DFT results

Atomic carbon adsorbed on the (111) surface of cobalt metal [No. 225] (unreconstructed, with the B step (close-packed, with a triangular microfacet), on the vicinal (332) surface with terraces 11.3 Å wide, one C per 7.3 Å of step, with C at the step, bonded to 1 Co of the terrace, 1 Co of the step's edge and 2 Co of the step's foot) was studied in r2SCAN+rVV10 on rescaled PBEsol geometries, where its C magnetic moment equals 0.2 μB.